- CaYSn6 [Fm-3m, #225]: r²SCAN density ρ 6.66 g cm⁻³, decomposition energy ΔE_d (compound minus competing phases) 60 meV atom⁻¹, cohesive energy 3.61 eV/atom, DOS(E_F) 0.45 per eV per atom